First-principles data

Q: What does DFT-LDA give for MnFe2Pt4Ni5 intermetallic in Pmm2?
A: The unit-cell parameter a is 3.621 Å, the cell length b is 3.640 Å, the c is 10.98 Å, the ρ_calc is 14.23 g/cm³ and the average nearest-neighbor distance is 2.539 Å.

Task: estimate the GGA-PBEsol result for Li4HgGeO4 in C2/m (at 6 GPa).
Answer: unit-cell parameter a 12.52 Å, cell length b 2.854 Å, c 5.709 Å, ρ_calc 6.103 g/cm³, average nearest-neighbor distance 1.899 Å and shortest Hg–X distance (X in the first shell) 1.993 Å

Task: estimate the r²SCAN result for the hafnium titanium iridium silicide Hf2TiIrSi4 in Pm (-1.5% uniaxial deformation along [010]).
Answer: unit-cell parameter a 5.033 Å, cell length b 3.726 Å, c 6.635 Å, ρ_calc 9.473 g/cm³, average nearest-neighbor distance 2.495 Å and shortest Ti–X distance (X in the first shell) 2.595 Å

Q: What does GGA-PBEsol give for TeSe in P4/mmm?
A: The unit-cell parameter a is 4.194 Å, the c is 2.979 Å, the ρ_calc is 6.547 g/cm³, the average nearest-neighbor distance is 2.965 Å, the shortest Te–X distance (X in the first shell) is 2.965 Å and the largest Te–ligand distance in the first coordination shell is 2.979 Å.

Q: What does GGA-PBE give for the strontium magnesium niobium oxide Sr3MgNb2O9 in P-3m1 (+1% uniaxial deformation along [11-20])?
A: The unit-cell parameter a is 5.708 Å, the c is 6.988 Å, the ρ_calc is 5.164 g/cm³, the average nearest-neighbor distance is 2.142 Å, the shortest Sr–X distance (X in the first shell) is 2.809 Å and the largest Sr–ligand distance in the first coordination shell is 2.910 Å.
As measured, unstrained Sr3MgNb2O9 (hexagonal perovskite, P-3m1) has a = 5.638, c = 6.92 Å (ceramic, 298 K) and a density of 5.378 g/cm³ (ceramic, X-ray density).

Q: What does PBE+D3(BJ) give for Ru2Br3I3 in Amm2 ((100)-plane biaxial strain: +0.8%)?
A: The unit-cell parameter a is 5.962 Å, the cell length b is 11.59 Å, the c is 6.737 Å, the ρ_calc is 5.867 g/cm³, the average nearest-neighbor distance is 2.584 Å and the shortest Br–X distance (X in the first shell) is 2.537 Å.

Task: estimate the GGA-PBEsol result for MnAuNiIn in F-43m.
Answer: unit-cell parameter a 6.264 Å, ρ_calc 11.50 g/cm³ and average nearest-neighbor distance 2.712 Å

Q: What does GGA-PBEsol give for HfO2 in P42/nmc (+1.5% biaxial strain in the (001) plane)?
A: The unit-cell parameter a is 3.605 Å, the c is 5.102 Å, the ρ_calc is 10.54 g/cm³, the average nearest-neighbor distance is 2.072 Å, the shortest O–X distance (X in the first shell) is 2.072 Å and the largest O–ligand distance in the first coordination shell is 2.600 Å.
Experimentally, unstrained HfO2 (phase not stated) has a density of 10 g/cm³.